When Re_Dy in bixbyite dysprosium oxide (substitutional site 8a, coordination number 6 with O ligands, mean bond length at the site 2.28 Å) is calculated with r²SCAN (remark: the spin is unsure), the unpaired electrons outside 4f shells (charge +4) is 0.0, the unpaired electrons outside 4f shells (charge +3) is 1, the unpaired electrons outside 4f shells (charge +2) is 2, the unpaired electrons outside 4f shells (charge +1) is 3, the unpaired electrons outside 4f shells (charge 0) is 2 and the unpaired electrons outside 4f shells (charge -1) is 1.